Relaxed structures from a DFT study of a vacancy of Ga next to interstitial H in GaP (F-43m)

They can include metastable forms, forms that only their symmetry keeps from distorting, and reference structures, such as a clean host or a free molecule. Many lattices were held, and may come from another functional. Learned potentials proposed many of the starting structures, and made any amorphous part.

A supercell with the defect (31 Ga, 1 H and 32 P atoms, charge -2), relaxed in r2SCAN:
64
Lattice="0 0 10.9039 0 10.9039 0 -10.9039 0 0" pbc="T T T"
Ga -2.72 2.714 0.012
Ga -5.436 5.469 0.006
Ga -8.187 8.192 0.013
Ga -2.728 8.179 0.009
Ga -5.442 10.903 0.01
Ga -0.005 10.898 0.006
P -4.07 1.345 1.381
P -9.534 1.359 1.367
P -6.803 4.089 1.361
P -1.357 4.085 1.355
P -9.549 6.825 1.366
P -4.081 6.816 1.382
P -6.803 9.531 1.375
P -1.362 9.537 1.381
Ga -5.442 2.716 2.728
Ga -0.005 2.72 2.733
Ga -8.181 5.458 2.718
Ga -8.178 10.892 2.738
Ga -2.647 5.501 2.759
Ga -0.064 8.114 2.784
Ga -5.377 8.254 2.782
Ga -2.781 10.831 2.799
P -1.362 1.345 4.093
P -6.802 1.351 4.099
P -9.538 4.089 4.089
P -4.069 4.095 4.072
P -6.811 6.835 4.07
P -9.565 9.539 4.092
P -1.483 6.912 4.175
P -3.958 9.409 4.22
Ga -8.186 2.713 5.437
Ga -5.483 5.428 5.415
Ga -0.055 5.52 5.356
Ga -8.192 8.181 5.449
Ga -5.375 10.847 5.376
Ga -2.727 2.717 5.452
Ga -0.064 10.846 5.516
H -3.411 7.574 6.058
P -1.483 9.455 6.718
P -4.08 1.344 6.814
P -9.549 1.36 6.805
P -6.827 4.08 6.811
P -1.347 4.102 6.79
P -9.573 6.829 6.801
P -6.811 9.56 6.795
P -4.188 6.736 6.895
Ga -0.055 8.274 8.11
Ga -2.646 10.871 8.129
Ga -8.181 0.008 8.171
Ga -5.435 2.72 8.161
Ga -0.001 2.734 8.166
Ga -2.693 5.441 8.189
Ga -8.197 5.479 8.151
Ga -5.483 8.216 8.202
P -6.803 1.365 9.541
P -1.356 1.371 9.545
P -9.534 4.099 9.532
P -4.078 4.084 9.546
P -1.347 6.84 9.528
P -9.538 9.541 9.54
P -4.069 9.559 9.536
P -6.827 6.819 9.55
Ga -8.175 2.73 10.9
Ga -0.001 5.464 10.897

A supercell with the defect (31 Ga, 1 H and 32 P atoms, charge -2), relaxed in HSE06:
64
Lattice="0 0 10.9039 0 10.9039 0 -10.9039 0 0" pbc="T T T"
Ga -2.722 2.715 0.011
Ga -5.437 5.468 0.007
Ga -8.186 8.19 0.013
Ga -2.727 8.178 0.009
Ga -5.443 10.902 0.01
Ga -0.006 10.897 0.006
P -4.072 1.345 1.381
P -9.536 1.36 1.366
P -6.804 4.089 1.361
P -1.359 4.086 1.355
P -9.55 6.825 1.368
P -4.083 6.817 1.381
P -6.804 9.532 1.374
P -1.362 9.537 1.381
Ga -5.443 2.716 2.728
Ga -0.006 2.721 2.733
Ga -8.181 5.458 2.72
Ga -8.179 10.892 2.738
Ga -2.647 5.504 2.761
Ga -0.066 8.113 2.788
Ga -5.375 8.257 2.784
Ga -2.781 10.829 2.801
P -1.362 1.346 4.093
P -6.804 1.352 4.098
P -9.539 4.09 4.089
P -4.07 4.095 4.071
P -6.81 6.835 4.07
P -9.565 9.539 4.091
P -1.488 6.917 4.182
P -3.954 9.406 4.224
Ga -8.186 2.713 5.44
Ga -5.479 5.43 5.415
Ga -0.054 5.522 5.357
Ga -8.19 8.181 5.449
Ga -5.375 10.847 5.374
Ga -2.727 2.717 5.452
Ga -0.066 10.843 5.516
H -3.398 7.574 6.055
P -1.488 9.449 6.712
P -4.082 1.345 6.813
P -9.55 1.358 6.805
P -6.826 4.081 6.81
P -1.346 4.102 6.79
P -9.571 6.828 6.802
P -6.81 9.56 6.795
P -4.182 6.739 6.891
Ga -0.054 8.274 8.107
Ga -2.646 10.87 8.126
Ga -8.181 0.006 8.172
Ga -5.437 2.719 8.162
Ga -0.001 2.732 8.167
Ga -2.692 5.441 8.189
Ga -8.195 5.477 8.153
Ga -5.479 8.216 8.2
P -6.804 1.365 9.54
P -1.358 1.371 9.544
P -9.535 4.098 9.532
P -4.08 4.085 9.544
P -6.826 6.819 9.549
P -1.346 6.84 9.528
P -9.539 9.541 9.54
P -4.069 9.56 9.535
Ga -8.176 2.729 10.901
Ga -0.001 5.463 10.899

A supercell with the defect (31 Ga, 1 H and 32 P atoms, charge -2), relaxed in PBEsol:
64
Lattice="0 0 10.9039 0 10.9039 0 -10.9039 0 0" pbc="T T T"
Ga -2.723 2.713 0.013
Ga -5.437 5.468 0.006
Ga -8.186 8.192 0.015
Ga -2.728 8.178 0.009
Ga -5.442 10.901 0.012
Ga -0.004 10.899 0.005
P -4.068 1.338 1.388
P -9.533 1.359 1.367
P -6.802 4.087 1.362
P -1.358 4.087 1.356
P -9.553 6.825 1.37
P -4.081 6.816 1.384
P -6.797 9.526 1.381
P -1.36 9.536 1.381
Ga -5.442 2.714 2.729
Ga -0.004 2.721 2.731
Ga -8.18 5.458 2.719
Ga -8.175 10.892 2.738
Ga -2.644 5.506 2.762
Ga -0.066 8.113 2.788
Ga -5.365 8.256 2.793
Ga -2.775 10.824 2.806
P -6.797 1.345 4.104
P -1.36 1.345 4.094
P -9.539 4.092 4.09
P -4.067 4.095 4.07
P -6.81 6.837 4.069
P -9.566 9.539 4.091
P -1.508 6.939 4.192
P -3.918 9.378 4.252
Ga -0.061 5.528 5.35
Ga -8.186 2.711 5.438
Ga -5.482 5.429 5.414
Ga -8.191 8.181 5.449
Ga -5.365 10.837 5.374
Ga -2.728 2.717 5.452
Ga -0.067 10.842 5.517
H -3.415 7.606 6.023
P -1.508 9.437 6.692
P -4.081 1.342 6.814
P -9.553 1.357 6.805
P -6.828 4.08 6.811
P -1.347 4.106 6.787
P -9.578 6.83 6.799
P -6.81 9.561 6.794
P -4.186 6.744 6.886
Ga -8.198 5.48 8.15
Ga -0.06 8.28 8.102
Ga -2.644 10.868 8.124
Ga -8.18 0.008 8.172
Ga -5.437 2.72 8.162
Ga -0.003 2.735 8.166
Ga -2.695 5.445 8.185
Ga -5.482 8.216 8.201
P -6.802 1.364 9.542
P -1.358 1.37 9.543
P -9.534 4.099 9.531
P -4.078 4.085 9.544
P -1.347 6.843 9.524
P -9.539 9.54 9.538
P -4.067 9.56 9.534
P -6.828 6.819 9.55
Ga -8.176 2.73 10.9
Ga -0.003 5.464 10.896

A supercell with the defect (31 Ga, 1 H and 32 P atoms, charge -2), relaxed in RPBE:
64
Lattice="0 0 10.9039 0 10.9039 0 -10.9039 0 0" pbc="T T T"
Ga -2.724 2.712 0.014
Ga -5.436 5.471 0.004
Ga -8.189 8.191 0.017
Ga -2.727 8.179 0.009
Ga -5.442 10.902 0.01
Ga -0.004 10.899 0.004
P -4.066 1.336 1.391
P -9.532 1.361 1.365
P -6.801 4.089 1.36
P -1.36 4.09 1.36
P -9.556 6.824 1.375
P -4.082 6.817 1.384
P -6.796 9.527 1.381
P -1.358 9.537 1.381
Ga -5.442 2.716 2.728
Ga -0.004 2.722 2.731
Ga -8.177 5.458 2.719
Ga -8.176 10.893 2.737
Ga -2.642 5.515 2.768
Ga -0.073 8.111 2.796
Ga -5.358 8.263 2.797
Ga -2.776 10.818 2.812
P -6.796 1.345 4.103
P -1.358 1.345 4.093
P -9.54 4.094 4.09
P -4.066 4.096 4.069
P -6.808 6.839 4.067
P -9.566 9.54 4.09
P -1.525 6.956 4.211
P -3.902 9.365 4.265
Ga -0.065 5.535 5.345
Ga -8.189 2.709 5.44
Ga -5.481 5.43 5.411
Ga -8.191 8.181 5.449
Ga -5.358 10.833 5.367
Ga -2.727 2.718 5.451
Ga -0.073 10.835 5.519
H -3.413 7.594 6.036
P -1.525 9.419 6.674
P -4.082 1.342 6.813
P -9.556 1.351 6.806
P -6.828 4.081 6.81
P -1.343 4.105 6.785
P -9.578 6.831 6.799
P -6.808 9.563 6.791
P -4.181 6.744 6.886
Ga -8.198 5.482 8.148
Ga -0.065 8.284 8.095
Ga -2.642 10.861 8.115
Ga -8.178 0.007 8.172
Ga -5.436 2.722 8.159
Ga -0.003 2.733 8.166
Ga -2.688 5.445 8.184
Ga -5.481 8.219 8.2
P -6.801 1.367 9.541
P -1.361 1.365 9.54
P -9.534 4.099 9.53
P -4.077 4.087 9.543
P -6.829 6.82 9.549
P -1.343 6.845 9.525
P -9.54 9.54 9.536
P -4.066 9.561 9.534
Ga -8.175 2.732 10.898
Ga -0.003 5.464 10.897
